{"compound": "Cs2CaO2", "space_group": "Ibam", "system": "(010) surface", "method": "r²SCAN+rVV10", "IP [eV]": 2.76}
{"compound": "Cs4 F9 Na1 O3 Sn1 W1", "space_group": "P2₁/m", "system": "(001) facet", "method": "r²SCAN", "IP [eV]": 5.93}
{"compound": "As2 Be2 Ca1", "space_group": "P3̄m1", "system": "(011̄1) facet", "method": "r²SCAN+rVV10", "IP [eV]": 3.90}
{"compound": "orthorhombic MgSiO₃ perovskite", "system": "(001) facet", "method": "r²SCAN", "IP [eV]": 6.82}